{"formula": "ordered Sc0.125Al0.875N", "sg": "Cm, No. 8", "case": "Ta interstitial, ordered phase of the alloy", "xc": "r²SCAN", "distance from the Ta atom to its nearest neighbour, N (charge -1) [Å]": 2.09}
{"formula": "Al7BN8", "sg": "Cm, No. 8", "case": "Ta interstitial, ordered phase of the alloy", "xc": "HSE06", "distance from the Ta atom to its nearest neighbour, N (charge +5) [Å]": 1.85, "distance from the Ta atom to its nearest neighbour, B (charge 0) [Å]": 1.94, "distance from the Ta atom to its nearest neighbour, B (charge -1) [Å]": 1.91, "distance from the Ta atom to its nearest neighbour, B (charge -2) [Å]": 1.95}